First-principles data

At the harmonic transition-state theory on r²SCAN+rVV10//rev-vdW-DF2 level, the reaction Ru(C2H5)Cp(CO)2* → RuCp(CO)2* + C2H5* on Ru(0001) precovered with 3.8 NH per nm² (1.59 nm² cell) (remark: the same calculation in rev-vdW-DF2 missed its lab check on clean surfaces' barriers; may be too fast, as any rise to the separated fragments isn't counted) shows a log₁₀ of the forward rate constant k_f (s⁻¹) at 200 °C of 7.1, a log₁₀ of the forward rate constant k_f (s⁻¹) at 300 °C of 8.3, a log₁₀ of the forward rate constant k_f (s⁻¹) at 400 °C of 9.1 and a log10 of the reactive sticking coefficient at 300 °C, neglecting site blocking by the layer of 0.0.
According to harmonic transition-state theory on optB88-vdW//rev-vdW-DF2, CH3CH* + O* -> CH2CH* + OH* on Mo (321) (remark: the same calculation in rev-vdW-DF2 missed its lab check on barriers) has a common logarithm of the rate constant of the forward reaction in s⁻¹ per site, at 200 °C and unit coverages of 2.4, a common logarithm of the rate constant of the forward reaction in s⁻¹ per site, at 300 °C and unit coverages of 4.2, a common logarithm of the rate constant of the forward reaction in s⁻¹ per site, at 400 °C and unit coverages of 5.5 and a log10 of the reverse rate constant in s⁻¹ at 300 °C, per site at unit coverages of 4.3.